Formula; Case; Functional; Remark; Bond length Cl-Ge [Å]; Bond length Cl-Ru (to the surface) [Å]; Height above the adsorbate-free surface's top heavy atom [Å]
Ru(0001) surface with a 1/4 ML p(2×2) oxygen adlayer in hcp hollow sites; Cl atom (bonded to Ge, and to Ru of the surface) of intact adsorbed GeCl4, surface coverage 0.99 nm⁻²; r2SCAN+rVV10; at best metastable, as a reacted form is lower; 2.20; 2.52; 1.3